DFT results

Crystal, Symmetry, Case, Method, Remark, Defect formation enthalpy ΔHf [eV]
tetragonal Ag2 Al1 Ga1 S4, "I-4, No. 82", "neutral Ag_{S}, supercell size: 32 atoms, reference: pure elements", SevenNet-l3i5+D3(BJ) (machine-learned potential), -, 3.03
rhombohedral Ge3 N8 Si3, "R3, No. 146", "neutral V_{Ge}, supercell size: 28 atoms, reference: pure elements", SevenNet-0 (machine-learned potential), -, 8.07
orthorhombic Br1 Cs1 F4, "Immm, No. 71", "neutral V_{Cs}, supercell size: 24 atoms, reference: pure elements", PBEsol, -, 5.58
trigonal As2 Ga3 Sb1, "P3m1, No. 156", "neutral Ga_{i}, supercell size: 24 atoms, reference: pure elements", r2SCAN, doubtful: it includes the strain energy of another functional's geometry, 2.06
monoclinic Nb1 S4 Sn1, "P2/m, No. 10", "neutral V_{S} (next to 2 Nb and 1 Sn), supercell size: 24 atoms, reference: pure elements", r2SCAN+D3(BJ)-ATM, -, 1.52
InAlAsSb, P3m1, "neutral Sb-on-Al antisite, 36-atom cell, from the pure elements", PBEsol, doubtful: it includes the strain energy of another functional's geometry, 1.61
trigonal Mo1 N2 Ti1, "P-3m1, No. 164", "neutral Ti_{Mo}, supercell size: 36 atoms, reference: pure elements", PBEsol, -, -1.71
trigonal In2 P1 Sb1, "P3m1, No. 156", "neutral Sb_{In} (next to 1 P and 3 Sb), supercell size: 36 atoms, reference: pure elements", SCAN, doubtful: it includes the strain energy of another functional's geometry, 1.61
tetragonal Mo1 Nb1 Ru6, "P4/mmm, No. 123", "neutral V_{Nb}, +2% biaxial (001) strain, 32-atom supercell, elemental reference states", PBE, -, 4.36
NbS2, P63/mmc, "neutral Nb vacancy, 24-atom cell, Nb-rich", rev-vdW-DF2, doubtful: it includes the strain energy of another functional's geometry, 5.53
Ti4BNS2, P-3m1, "neutral B vacancy, 32-atom cell, from the pure elements", PBEsol, -, 1.76
cubic SrTiO3, Pm-3m, "neutral O vacancy, 40-atom cell, from the pure elements", r2SCAN, doubtful, 5.93